Computed values

According to r2SCAN, In2Zn5S8 [I-4m2] has a mean atomic volume of 21.6 Å³ per atom. According to PET-OMat-S (machine-learned potential), Zr2SnP [P63/mmc] has a mean atomic volume of 21.2 Å³ per atom. According to r2SCAN, InCo6Ni [P4/mmm] has an electronic density of states near the Fermi level (within about 0.2 eV) of 0.754 states/eV per atom, a DOS spin polarization near EF of -60.35 %, a maximum spin magnetic moment on a single atom of 2.014 μB and an orbital magnetic moment of the most magnetic element of 0.078 μB. At the PET-OMAD-S (machine-learned potential) level, HfV2C2 [R-3m] (+3% uniaxial strain along [11-20]) shows a mean atomic volume of 11.5 Å³ per atom. According to PET-OMAD-S (machine-learned potential), PbO [Fm-3m] (cell parameters taken from BaO) has a longitudinal sound velocity vl (polycrystalline) of 2.431 km s⁻¹, an aggregate shear-wave velocity VS of 1.345 km s⁻¹ and an elastic Debye temperature θD of 162.0 K. At the v2-sregTM level, LiS8 [Cm] (pressurized to 3 GPa) shows a calculated bandgap of 0.00 eV. According to r2SCAN, Al4CoRh2Ru [R-3m] has an electronic density of states near the Fermi level (within about 0.2 eV) of 0.175 states/eV per atom. According to MACE-MPA-0 (machine-learned potential), NbBiCa2O6 [C2/m] has a lowest Γ-point phonon frequency excluding acoustic modes (imaginary reported as negative) of -111.2 1/cm.